First-principles data

crystal  symmetry  functional  remark  ΔH_mix relative to NiIn2 (I4/mcm) and NiSn2 (I4/mcm) [meV atom⁻¹]
NiInSn  Ima2  HSE12s  doubtful: the cell and its end members may not have kept one structure  -17.01